{"formula": "Mg2RuSn", "sg": "P63/mmc", "case": "(0001) surface, 8.6 Å film", "xc": "PBEsol+DMFT", "computed E_gap [eV]": 0.00}
{"formula": "(001)-oriented ordered Cs0.5Li0.5I surface", "sg": "P4/nmm, tetragonal", "case": "film thickness 10.5 Å", "xc": "HISS", "CBM depth below vacuum [eV]": 1.34}